{"formula": "LaAgNb2O7", "sg": "I-4m2", "xc": "r2SCAN meta-GGA", "number of electrons in occupied 4d states per Ag atom": 9.9, "centroid of the occupied Ag 4d PDOS (E_VBM = 0) [eV]": -0.99, "number of electrons in occupied 5d states per La atom": 1.1, "centroid of the occupied La 5d PDOS (E_VBM = 0) [eV]": -3.34, "number of electrons in occupied 4f states per La atom": 0.2, "centroid of the occupied La 4f PDOS (E_VBM = 0) [eV]": -2.23}
{"formula": "Ba6Ag5Sn", "sg": "Immm", "xc": "r2SCAN meta-GGA", "number of electrons in occupied 5p states per Sn atom": 4.1, "barycentre of the filled part of the Sn 5p band referenced to the Fermi energy [eV]": -1.13}